First-principles data

1. Si2N2O in Cmc21, Cu on Si's site, charge -3, atom: N with 2 Si at 1.62 to 1.63 Å and 1 Cu at 1.95 Å, 2.0 Å from the defect: HSE06 ΔSCF on r²SCAN geometries (remark: such values missed their lab check) N 1s core-level shift relative to the perfect crystal -3.93 eV